We ran r2SCAN+rVV10 on patronite VS4 in C2/c and found that its theoretical Eg is 1.4 eV. When VS4 (C2/c) is measured, the band gap is 1.0 eV (approximate).
When the (011) facet of y-Y2Si2O7 is calculated with DFT-r2SCAN, the E_surf is 1.2 J/m^2.
When cation-ordered wurtzite Zn3WN4 is calculated with DFT-HSE06, the maximum directional lattice thermal conductivity κ_lat at T = 300 K (BTE with HSE06 force constants) is 40.95 W/m-K and the bulk-normalised phonon thermal conductivity κph/κph,bulk at grain size d = 50 nm and T = 300 K (HSE06) is 27.2 %.
When ZnInGaO4 in R3m is calculated with DFT-r2SCAN, the formation energy from the elements is -1.9 eV per atom.
When α-Na2UO4 is calculated with DFT-r2SCAN, the theoretical Eg is 2.1 eV.
When CsGeTaS5 in P-1 is calculated with DFT-r2SCAN, the formation energy from the elements is -1.0 eV per atom.
We ran DFT-r2SCAN on Y2In3 in Fdd2 and found that its formation energy from the elements is -0.6 eV per atom.
When the (10-11) surface of RbCd4P3 in R-3m is calculated with DFT-r2SCAN, the E_surf is 0.5 J/m^2.